First-principles data

Formula	Case	Method	Remark	Fermi contact hyperfine constant of ⁷⁵As [MHz]	Axial component T of the As-75 hyperfine tensor (A∥ = a_iso + 2T) [MHz]
gallium arsenide	arsenic-on-gallium antisite defect next to a gallium monovacancy, charge 0, spin 1/2, about C1 symmetry, nucleus: As with 4 As at 2.48 Å, part of the defect, 4.67 Å from the atom with the most spin	DD-PBE0 on HSE06 geometries	probably depends on the cell's size; rough, as it's sensitive to the k-mesh; the isotropic part lacks core polarization	-6.43	0.19